Simulation summary

Crystal & Case & Functional & Remark & Result \\
\hline
TiN/o-HfO2/TiN stack in short circuit ((001)-oriented Pca2_1 film, Ti-terminated (111) electrodes) & 8 cation planes thick, rock-salt TiN strained to fit the film, abrupt single-domain model, polarization counted from cubic fluorite, with 1/2 F added for each outermost cation at its top interface, polarized away from the top interface & PBEsol on r2SCAN+rVV10 geometries & not checked against measurements & E_z in the film (+z along the out-of-plane polarization) -0.2 MV/cm \\
copper substituted for silicon at the (114)[1-10] symmetrical tilt grain boundary in C11b-structured MoSi2 & areal solute density 1/0.81 nm⁻² & DFT (r2SCAN) & not checked against measurements; the host has moments that may be an artifact; the fracture surfaces are metastable & Rice-Wang ΔW_sep per solute, no solute migration to a better surface site after cleavage (< 0 embrittling) 0.74 eV; change in ideal work of separation per area, solute remaining where cleavage leaves it 0.15 J m⁻²; free-surface segregation energy ΔE_seg^FS in MoSi2, relative to the solute on a substitutional bulk site, with the solute where cleavage leaves it (negative = segregation favored) -0.59 eV \\
initially clean Nb(110) after adsorption of 6.5 Br atoms per nm² & lateral cell area of 0.92 nm² & r2SCAN+rVV10 & from a provisional projection & initial mean ICOHP of intact Nb–Nb backbonds, surface Nb later bonded to 1 added Br -2.13 eV; final-state average ICOHP of the unbroken back bonds to Nb of surface Nb atoms having 1 added Br neighbours -2.06 eV \\
a shorted capacitor of wurtzite Al0.67Sc0.33N (0001) between Ru(0001) electrodes & 8 cation planes thick, ordered alloy with zigzag chains of the rarer cation, hcp Ru strained to fit the film, abrupt single-domain model, with 1 N added for each outermost cation at its top interface, polarized toward the top interface & PBEsol on r2SCAN+rVV10 geometries & not checked against measurements; includes any change in the interface's reconstruction & excess-N formation energy E_f relative to the stoichiometric interface (μ_N from N2 at 0 K, uncorrected) -1.01 eV per N added \\